{"compound": "VH4O2Cl2", "space_group": "C2/m, No. 12", "system": "neutral Cl interstitial (Cl(i)), 45-atom cell", "method": "r²SCAN", "remark": "not the ground state", "greatest distance moved by any host atom [Å]": 2.129}
{"compound": "Mn4ZnN3", "space_group": "P63/mmc", "method": "HISS", "maximum spin magnetic moment on a single atom [μB]": 4.006}
{"compound": "SrPd5Bi2", "system": "(001)-oriented film, about 12 Å thick (on the ordered crystal's own axes), with As for the outermost Bi", "method": "GGA-PBEsol", "DOS near E_F (about ±0.2 eV) [states/eV per atom]": 0.787}
{"compound": "La3Ag2Al4", "system": "(001) film, about 8 Å thick (on the ordered crystal's own axes), with In for the outermost Al", "method": "HSE", "DOS near E_F (about ±0.2 eV) [states/eV per atom]": 0.410}